Simulation summary

Compound & Space group & Functional & Remark & Heat of formation [eV per atom] \\
\hline
LaYP2 & R-3m & r2SCAN & - & -1.84 \\
Li3Al2GaS6 & Cm & r2SCAN & - & -1.26 \\
AlB2AsPSb & Cm & PET-OMAD-S (machine-learned potential) & - & 0.06 \\
MgZrN2 & Pnma & r²SCAN+D3(BJ)-ATM & - & -1.61 \\
ordered PdGe0.5Si0.5 & P4mm & r²SCAN+rVV10 & doubtful: it includes the strain energy of another functional's geometry & -0.40 \\
Sc5PdGa4 & P4/mmm & HSE06 & doubtful: it includes the strain energy of another functional's geometry & -0.73 \\
InMnGaF6 & P312 & PBEsol & - & -2.28 \\
Pd5Zn4Al & P4/mmm & optB88-vdW & doubtful: it includes the strain energy of another functional's geometry & -0.62 \\
ZrNiSi2 & Cmcm & BEEF-vdW & doubtful: it includes the strain energy of another functional's geometry & -0.71 \\
TiTaMo2 & Cmcm & PBEsol & - & -0.12 \\
ordered GeS0.5Se1.5 & P-1 & LDA & doubtful: it includes the strain energy of another functional's geometry & -0.22 \\
Cu2CdSiSe2Te2 & Fmm2 & MACE-MPA-0 (machine-learned potential) & - & -0.28 \\